When monoclinic Na$_{2}$CeO$_{3}$ in C2/c is calculated with r²SCAN, the elastic shear modulus is 37 GPa and the Young's modulus E is 94 GPa.
We ran r²SCAN on rhombohedral Li$_{3}$LaS$_{3}$ in R$\bar{3}$ and found that its elastic shear modulus is 27 GPa and its Young's modulus E is 67 GPa.
We ran r²SCAN on CsMo3Se3 in P63/m and found that its elastic shear modulus is 17 GPa and its Young's modulus E is 43 GPa.
When hexagonal Li$_{2}$O$_{2}$ is calculated with r²SCAN, the elastic shear modulus is 58 GPa and the Young's modulus E is 140 GPa.
We ran r²SCAN on tetragonal Ru$_{4}$Ir$_{5}$ in I4/mmm and found that its elastic shear modulus is 243 GPa and its Young's modulus E is 596 GPa.
When hexagonal LaVGe$_{3}$ in P6$_{3}$/mmc is calculated with GGA-PBEsol, the elastic shear modulus is 77 GPa and the Young's modulus E is 188 GPa.
We ran r²SCAN on Ba2InNbO6 in Fm-3m and found that its elastic shear modulus is 87 GPa and its Young's modulus E is 221 GPa.
We ran r2SCAN+rVV10 on tetragonal SrPdSn$_{3}$ in I4mm and found that its elastic shear modulus is 21 GPa and its Young's modulus E is 57 GPa.
We ran r2SCAN+rVV10 on orthorhombic Ti$_{5}$In$_{2}$Sb in Fmmm and found that its elastic shear modulus is 60 GPa and its Young's modulus E is 151 GPa.
We ran r²SCAN on trigonal FeCo$_{4}$Al in P3m1 and found that its elastic shear modulus is 107 GPa and its Young's modulus E is 269 GPa.
We ran r²SCAN on hexagonal Ti$_{3}$GaC$_{2}$ in P6$_{3}$/mmc and found that its elastic shear modulus is 137 GPa and its Young's modulus E is 324 GPa.
We ran r²SCAN on tetragonal Ti$_{3}$Si$_{2}$ in P4/mbm and found that its elastic shear modulus is 113 GPa and its Young's modulus E is 271 GPa.